Computed values

compound & symmetry & system & functional & remark & Mo 3d binding energy shift with respect to the pristine bulk [eV] & initial-state contribution to the Mo 3d core-level shift relative to the perfect crystal [eV] & ΔEB(Mo 3d) due to final-state effects (vs. the pristine host) [eV] \\
\hline
molybdenite (MoS2) & P63/mmc & complex formed by Cl at the S position and Re at the Mo position, 2H polytype, at the measured lattice, charge 0, atom: Mo with 5 S at 2.39 to 2.41 Å and 1 Cl at 2.49 Å, 2.5 Å from the defect & r2SCAN ΔSCF & such values missed their lab check, which had only other elements & 0.05 & 0.14 & -0.09 \\